Calculated properties

| formula | system | theory | remark | segregation energy from a substitutional site in bulk IrAl (negative if bound) [eV] |
|---|---|---|---|---|
| Al-substituting Cl at the [001] symmetric tilt Σ5 (310) grain boundary in CsCl-type IrAl | solute swapped for an Al atom 1.3 Å from the plane of the boundary, one per 0.85 nm² of boundary area | r²SCAN | not checked against measurements | -1.34 |